DFT results

Crystal, System, Theory, Remark, "Hf 4f7/2 binding energy (referenced to the vacuum level of the adsorbate-free surface, calibrated to one measured line) [eV]"
"hydroxylated monoclinic HfO2(001), with 7.6 bridging OH per nm²", "Hf atom (in C4H13HfN2O; bonded to 2 N and O, and to 3 O of the surface) of the adsorbed product of the step O-Hf(NMe2)3* + H2O → O-Hf(NMe2)2(OH)* + HNMe2 (earlier: Hf(NMe2)4 binds at O-H and loses NMe2 as HNMe2), coverage 0.95 per nm²", HSE06 ΔSCF on r2SCAN+rVV10 geometries, "its lab check passed, but had no case like this; its calibration, in a metal, may not carry over; the product may have lower forms; less sure for a transition metal in a compound", 20.78